compound, symmetry, case, theory, remark, result
tetragonal Hf₅TiC₆, "P4/mmm, #123", -, vdW-DF2, -, density of states within about 0.4 eV of the Fermi energy 0.151 states/eV per atom
tetragonal MgZn₂Te₃, "I-4m2, #119", "neutral antisite Mg on the Zn sublattice (Mg_{Zn}), 30-atom cell, chemical potentials of the pure elements", LDA, doubtful: it includes the strain energy of another functional's geometry, energy of formation -0.87 eV
B11 TiAu, -, "Ge dopant on an Au site (Ge_{Au}), 1/16 substitution", r2SCAN+SOC, -, density of states within about 0.4 eV of the Fermi energy 0.538 states/eV per atom
orthorhombic ZrIrP, "Pnma, #62", -, vdW-DF-cx, -, density of states within about 0.4 eV of the Fermi energy 0.251 states/eV per atom
tetragonal Ag₈PdZnAl₂, "I4mm, #107", well-separated dopants, HSE06, -, density of states within about 0.4 eV of the Fermi energy 0.256 states/eV per atom
monoclinic TiNiCu₂, "P2₁/m, #11", -, r²SCAN, -, calculated E_g 0.00 eV
Bi3Te2Se2, C2/m, "(001) surface, 14.8 Å film", r2SCAN+D4, doubtful: it includes the strain energy of another functional's geometry, γ_surf 0.26 J m-2
stannite-type CuZn₂InS₄(100) slab, -, film thickness 10.8 Å, HISS, -, VBM depth below vacuum 6.12 eV
Sc8C2BiPb3, Amm2, -, GGA-PBEsol, doubtful: it relaxed to a cell whose proportions differ from the given one's by over 8%, density of states within about 0.4 eV of the Fermi energy 0.512 states/eV per atom; ΔE_mix vs. I4/mmm Sc₄CPb₂ and I4/mmm Sc₄CBi₂ -5.313 meV/atom
hexagonal La₂CuAl₃, "P6₃/mmc, #194", "neutral Al self-interstitial (Alᵢ), 36 atoms per supercell", HSE06, -, density of states within about 0.4 eV of the Fermi energy 0.405 states/eV per atom
AgZn2AlSe4, I-42m, -, HISS, -, calculated minimum vertical band gap 2.611 eV; hole effective mass (harmonic mean over directions) 0.455 m_e
monoclinic Hf₄ZrC₂N₃(100) slab, "C2/m, #12", film thickness 4.7 Å, r²SCAN, -, density of states within about 0.2 eV of the Fermi energy 0.528 states/eV per atom